Calculated properties

Task: estimate the r2SCAN on HSE06 geometries result for the Ca_Ga-Vac_N associate in hexagonal GaN (charge +1, spin 1/2, about Cs symmetry, nucleus: Ga with 4 N at 1.92 to 1.98 Å, 3.02 Å from the atom with the most spin, mean of 2 alike).
Answer: ⁶⁹Ga nuclear quadrupole coupling eQV_zz/h 12.0 MHz and integrated spin magnetization in the atom's Voronoi volume 0.005 electrons

Task: estimate the PBEsol on HSE06 geometries result for the Al_Ga-Ca_Ga associate in β-Ga2O3 (charge +1, spin 1, on the Ga site with 6 O at a mean 2.00 Å and the Ga site with 6 O at a mean 2.00 Å, about C1 symmetry, nucleus: Ga with 4 O at 1.80 to 1.90 Å, 1.9 Å from the atom with the most spin).
Answer: ⁶⁹Ga nuclear quadrupole coupling eQV_zz/h 27.1 MHz and integrated spin magnetization in the atom's Voronoi volume -0.003 electrons